Calculated properties

| Formula | Symmetry | Method | Result |
|---|---|---|---|
| NdMoBO6 | P21/c | r²SCAN | elastic constant (C44) 53.2 GPa; elastic constant (C55) 36.6 GPa; elastic constant (C66) 24.7 GPa; elastic constant (C15) 9.3 GPa; elastic constant (C25) 12.3 GPa; elastic constant (C35) -2.5 GPa |
| Cu-Pd-Ga compound Cu2PdGa | P4/mmm, no. 123 | r²SCAN | elastic constant (C11) 191 GPa; elastic constant (C12) 161 GPa; elastic constant (C13) 137 GPa; elastic constant (C33) 193 GPa; elastic constant (C44) 65.9 GPa; elastic constant (C66) 81.7 GPa |
| Ba4InTe5 | I4 | r2SCAN+rVV10 | elastic constant (C11) 64.5 GPa; elastic constant (C12) 19.3 GPa; elastic constant (C13) 10.2 GPa; elastic constant (C33) 67.6 GPa; elastic constant (C44) 9.3 GPa; elastic constant (C66) 16.9 GPa |
| La4BiSbTe2 | P2/m, no. 10 | r2SCAN+rVV10 | elastic constant (C44) 50.1 GPa; elastic constant (C55) 49.3 GPa; elastic constant (C66) 33.4 GPa; elastic constant (C15) -23.2 GPa; elastic constant (C25) 22.5 GPa; elastic constant (C35) -0.3 GPa |
| Ti4PTe5 | C2/m, no. 12 | r²SCAN | elastic constant (C44) 35.6 GPa; elastic constant (C55) 32.2 GPa; elastic constant (C66) 37.8 GPa; elastic constant (C15) 3.9 GPa; elastic constant (C25) -6.0 GPa; elastic constant (C35) -9.0 GPa |
| ordered Zr0.5Ti0.5Fe2 | F-43m, no. 216 | r²SCAN | elastic constant (C11) 235 GPa; elastic constant (C12) 94.9 GPa; elastic constant (C44) 97.9 GPa |
| GdLuS3 | Cmcm | r²SCAN | elastic constant (C11) 174 GPa; elastic constant (C12) 46.7 GPa; elastic constant (C13) 48.7 GPa; elastic constant (C22) 129 GPa; elastic constant (C23) 63.4 GPa; elastic constant (C33) 133 GPa |
| copper rhodium fluoride (Cu3RhF9) | Cc, no. 9 | r²SCAN | elastic constant (C44) 15.4 GPa; elastic constant (C55) 23.9 GPa; elastic constant (C66) 6.3 GPa; elastic constant (C15) -3.5 GPa; elastic constant (C25) -1.2 GPa; elastic constant (C35) -5.3 GPa |